First-principles data

| compound | system | functional | remark | result |
|---|---|---|---|---|
| InAs (F-43m) with 6.25% of the In atoms replaced by Pb (1.1×10²¹ cm⁻³) | periodic array of neutral dopants, at the undoped r2SCAN+rVV10 lattice, no spin-orbit coupling | TASK on r²SCAN geometries | not checked against measurements; its carriers are neither clearly free nor bound | net magnetic moment per dopant 0.80 μ_B; local magnetic moment of Pb 0.11 μ_B; local magnetic moment on the neighbors of Pb 0.32 μ_B |
| Fd-3m diamond containing 2.8×10²¹ cm⁻³ of substitutional In (1.56% of all C sites) | periodic array of neutral dopants, at the undoped r2SCAN lattice, no spin-orbit coupling | LAK on r²SCAN geometries | not checked against measurements | net magnetic moment per dopant 0.99 μ_B; local magnetic moment of In 0.21 μ_B; local magnetic moment on the neighbors of In 0.38 μ_B |